Calculations on a sheet of B2PN (-3% biaxial strain in its plane) with WC yield an IP of 4.44 eV.
Calculations on an isolated sheet of BiInSb4Se6Te3 (+4.8% biaxial strain in its plane) with r²SCAN+D4 (remark: doubtful) yield an IP of 5.75 eV.
With HSE06, we obtain for an isolated sheet of Sn3ZnO4 (remark: doubtful) an IP of 5.84 eV.
Calculations on an isolated sheet of CdSeMoO6 (+1% biaxial strain in its plane) with HSE06@PBE yield an IP of 9.65 eV.
Calculations on an isolated sheet of GeSSe with PBEsol (remark: doubtful) yield an IP of 5.57 eV.
With HSE06, we obtain for an isolated sheet of SnHfS4 an IP of 7.17 eV.
With PBEsol, we obtain for an isolated sheet of ordered ZrS0.5Se1.5 an IP of 5.68 eV.
With rev-vdW-DF2, we obtain for a sheet of Al6Se5S an IP of 6.09 eV.